Task: estimate the HSE result for Ga₂SSe₂ (Imm2).
Answer: volume 24.5 Å³ per atom

Task: estimate the PET-OMAD-S (machine-learned potential) result for PtCs₂Cl₂Br₂ (Pmm2) (-1% isotropic strain within the (001) plane).
Answer: volume 37.5 Å³ per atom

Task: estimate the r2SCAN+SOC result for Pd₄ZnSr (Cmmm).
Answer: volume 18.2 Å³ per atom

Q: What does r²SCAN give for Sc2CuPdAl2 (C2/m) (remark: without LO-TO splitting)?
A: The highest zone-center phonon is 422 cm⁻¹.